crystal & space group & system & theory & remark & result \\
\hline
CoMn$_{3}$Ni$_{4}$ & P4/mmm & +2.4% uniaxial strain along [110], other dimensions held & DFT (LDA) & not the ground state & mean density of states in a window of roughly ±0.2 eV centred on E$_{F}$ 1.513 states/eV per atom; near-E$_{F}$ spin polarization 4.77 %; highest spin moment of any atom 1.679 Bohr magnetons \\
L12 Rh$_{3}$Zr & - & - & HSE03 & - & mean density of states in a window of roughly ±0.2 eV centred on E$_{F}$ 0.614 states/eV per atom; avg. Fermi velocity v$_{F}$ 5.828 10⁵ m/s \\